compound  space group  system  functional  remark  result  observed
orthorhombic CeNi₄Si  Cmmm  +1.5% (001) biaxial strain  DFT-PBE  -  longest distance from Ce to its first shell of neighbours 3.255 Å; strain normal to the (001) plane -1.250 %  -
NiMn  P4/mmm  on the lattice of PtMn  DFT-PBEsol  -  computed band gap 0.00 eV  unstrained NiMn (L1_0, P4/mmm): band gap 0 eV (a metal, no gap)
B2 BeNi  -  -  DFT (r2SCAN)  -  density of states within about 0.2 eV of the Fermi level 0.469 states/eV per atom; mean Fermi velocity 4.561 10⁵ m/s; Drude plasma energy (mean over directions) 6.495 eV; resistivity times mean free path, ρλ (mean over directions) 6.929 10⁻¹⁶ Ω m²  -
monoclinic GeSi₃C₃Sn  Pm  -  DFT (LDA)  -  lattice constant a 5.632 Å; lattice constant b 3.311 Å; lattice constant c 5.854 Å; density 4.740 g/cm³; mean distance to the nearest neighbour 1.967 Å; β of the conventional cell 90.08 °  -
cubic MnCo₂Ga  Fm3̄m  constrained to the MnCo₂Sb lattice  DFT-PBEsol  -  mean distance to the nearest neighbour 2.568 Å; mean distance from the Ga site to its 8 nearest neighbours 2.568 Å  -
triclinic ordered MgSn₀.₂₅Ge₀.₂₅Si₀.₅N₂  P1  [001] axis strained uniaxially by -2%  DFT-PBEsol  -  volume 11.6 Å³ per atom  -
tetragonal KCuH₃  I4/mcm  -  WC  doubtful: the cell's symmetry or starting geometry may have kept it from a lower structure  computed band gap 0.00 eV  -
monoclinic WMo₂VTe₈  Pm  -0.5% (001) biaxial strain  DFT-PBE  -  computed band gap 0.00 eV  -
trigonal ordered Mg₀.₅Zn₀.₅O  P3m1  P3m1 chemical order, 17% hetero-pairs  hybrid DFT (HSE06)  doubtful: it includes the strain energy of another functional's geometry  energy relative to the P3m1 order with 33% unlike pairs 2.067 meV/atom  -
trigonal TiSiO₄  P3̄m1  -  hybrid DFT (HSE06)  -  computed band gap 4.80 eV  -
B2 NiGa  Pm3̄m  -  revTPSS  -  bulk modulus 183 GPa  -
monoclinic Si₂CGe  Cm  [100] axis strained uniaxially by +1.2%  PET-OMAD-S (machine-learned potential)  -  volume 15.1 Å³ per atom  -